With B2GP-PLYP-D3(BJ)//ωB97X-D3(BJ), we obtain for the gas-phase dissociation As(NH2) → As + NH2 (remark: not checked against measurements; a ground state's spin is unsure) a BDE(0 K) of 2.58 eV.

With B2GP-PLYP-D3(BJ)//ωB97X-D3(BJ), we obtain for the gas-phase dissociation C5F12 → n-C4F9 + CF3 (parent molecule: perfluoropentane) (remark: not checked against measurements) a BDE(0 K) of 3.73 eV.

With PBE0-D3(BJ)//ωB97X-D3(BJ), we obtain for the gas-phase dissociation Rh(Me-amd)2 → Rh(Me-amd) + Me-amd (Me-amd: N,N'-dimethylacetamidinato) (remark: not checked against measurements; a ground state's spin is unsure) a BDE(0 K) of 3.98 eV.

With PBE0-D3(BJ)//ωB97X-D3(BJ), we obtain for the gas-phase dissociation Ru(acac)3 → Ru(acac)2 + acac (acac: acetylacetonato) (remark: not checked against measurements) a BDE(0 K) of 3.12 eV.

With B2GP-PLYP-D3(BJ)//ωB97X-D3(BJ), we obtain for the dissociation of WF5(NCO) into WF4(NCO) and F in the gas phase (remark: not checked against measurements) a BDE(0 K) of 4.88 eV.

With ωB97M-V//ωB97X-D3(BJ), we obtain for the gas-phase dissociation (CH2SiH2)2 → C2H7Si2 (SMILES [CH]1[SiH2]C[SiH2]1) + H (parent molecule: 1,3-disilacyclobutane) (remark: not checked against measurements) a BDE(0 K) of 4.19 eV.

With CCSD(T)//ωB97X-D3(BJ), we obtain for the gas-phase dissociation WO2I2 → WO2I + I (remark: not checked against measurements; some of this molecule's thresholds have a large triples correction) a BDE(0 K) of 3.19 eV.

With ωB97M-V//ωB97X-D3(BJ), we obtain for the dissociation of SiF2Cl into SiFCl and F in the gas phase (remark: not checked against measurements) a BDE(0 K) of 4.39 eV.

With r2SCAN-D4//ωB97X-D3(BJ), we obtain for the loss of CO from RuBr2(CO)3 to give RuBr2(CO)2 in the gas phase (remark: not checked against measurements) a BDE(0 K) of 1.44 eV.

With PBE0-D3(BJ)//ωB97X-D3(BJ), we obtain for the gas-phase dissociation AlCl3(thf) → AlCl2(thf) + Cl (thf: tetrahydrofuran) (remark: not checked against measurements) a BDE(0 K) of 5.24 eV.

With CCSD(T)//ωB97X-D3(BJ), we obtain for the gas-phase dissociation AlMe2(OH2) → AlMe2 + H2O (remark: not checked against measurements) a BDE(0 K) of 0.53 eV.

With CCSD(T)//ωB97X-D3(BJ), we obtain for the gas-phase dissociation SnCl2I2 → SnCl2I + I (remark: not checked against measurements) a BDE(0 K) of 2.36 eV.

Calculations on the dissociation of IrCl4 into IrCl3 and Cl in the gas phase with r2SCAN-D4//ωB97X-D3(BJ) (remark: not checked against measurements) yield a BDE(0 K) of 2.63 eV.

With CCSD(T)//ωB97X-D3(BJ), we obtain for the gas-phase dissociation GeEt → Ge + C2H5 (remark: not checked against measurements; an atom's spin-orbit lowering may be too small) a BDE(0 K) of 2.41 eV.

With PBE0-D3(BJ)//ωB97X-D3(BJ), we obtain for the dissociation of PCl2Br into PClBr and Cl in the gas phase (remark: not checked against measurements) a BDE(0 K) of 3.21 eV.

With PBE0-D3(BJ)//ωB97X-D3(BJ), we obtain for the gas-phase dissociation AsCl2(NEt2) → AsCl2 + NEt2 (remark: not checked against measurements) a BDE(0 K) of 2.43 eV.

With r2SCAN-D4//ωB97X-D3(BJ), we obtain for the dissociation of SbF2Cl into SbFCl and F in the gas phase (remark: not checked against measurements) a BDE(0 K) of 4.80 eV.

Calculations on the dissociation of AsHBr2 into AsHBr and Br in the gas phase with B2GP-PLYP-D3(BJ)//ωB97X-D3(BJ) (remark: not checked against measurements) yield a BDE(0 K) of 2.56 eV.

Calculations on the loss of NH3 from SnH2(NH3) to give SnH2 in the gas phase with CCSD(T)//ωB97X-D3(BJ) (remark: not checked against measurements) yield a BDE(0 K) of 0.78 eV.

With B2GP-PLYP-D3(BJ)//ωB97X-D3(BJ), we obtain for the gas-phase dissociation HfEtCl2 → HfEtCl + Cl (remark: not checked against measurements; the spin-orbit correction may lower a closed shell slightly too much) a BDE(0 K) of 5.21 eV.

With ωB97M-V//ωB97X-D3(BJ), we obtain for the loss of one B atom from B(OH2) to give H2O in the gas phase (remark: not checked against measurements; the neutral has a lower form) a BDE(0 K) of 0.23 eV.

With B2GP-PLYP-D3(BJ)//ωB97X-D3(BJ), we obtain for the gas-phase dissociation GaF3(OMe2) → GaF2(OMe2) + F (remark: not checked against measurements) a BDE(0 K) of 5.62 eV.

With r2SCAN-D4//ωB97X-D3(BJ), we obtain for the dissociation of PtOBr2 into PtBr2 and O in the gas phase (remark: not checked against measurements; a ground state's spin is unsure) a BDE(0 K) of 2.99 eV.

Calculations on the loss of CO from Cr(CO)6 to give Cr(CO)5 in the gas phase with r2SCAN-D4//ωB97X-D3(BJ) (remark: not checked against measurements) yield a BDE(0 K) of 1.93 eV.

With B2GP-PLYP-D3(BJ)//ωB97X-D3(BJ), we obtain for the dissociation of MgFCl into MgF and Cl in the gas phase (remark: not checked against measurements) a BDE(0 K) of 4.65 eV.

With CCSD(T)//ωB97X-D3(BJ), we obtain for the dissociation of ZnHI into ZnI and H in the gas phase (remark: not checked against measurements) a BDE(0 K) of 3.27 eV.

With CCSD(T)//ωB97X-D3(BJ), we obtain for the loss of AsH3 from GaH3(AsH3) to give GaH3 in the gas phase (remark: not checked against measurements) a BDE(0 K) of 0.35 eV.

With B2GP-PLYP-D3(BJ)//ωB97X-D3(BJ), we obtain for the gas-phase dissociation TeBr(NH2) → Te(NH2) + Br (remark: not checked against measurements) a BDE(0 K) of 2.25 eV.

Calculations on the loss of NCO from GeCl3(NCO) to give GeCl3 in the gas phase with PBE0-D3(BJ)//ωB97X-D3(BJ) (remark: not checked against measurements) yield a BDE(0 K) of 3.80 eV.

With r2SCAN-D4//ωB97X-D3(BJ), we obtain for the loss of C2H4 from NiCl2(C2H4) to give NiCl2 in the gas phase (remark: not checked against measurements) a BDE(0 K) of 0.66 eV.

With PBE0-D3(BJ)//ωB97X-D3(BJ), we obtain for the gas-phase dissociation TaOBr → TaBr + O (remark: not checked against measurements; a ground state's spin is unsure) a BDE(0 K) of 8.03 eV.

Calculations on the dissociation of InBr2 into InBr and Br in the gas phase with r2SCAN-D4//ωB97X-D3(BJ) (remark: not checked against measurements) yield a BDE(0 K) of 1.66 eV.